r2SCAN+rVV10 gives single-layer CuAlP2S6 with the CuInP2S6 structure (antipolar arrangement with alternate cell rows inverted, constrained to the polar-phase lattice) (remark: not checked against measurements) an energy relative to the polar phase of -84.1 meV per 10-atom cell.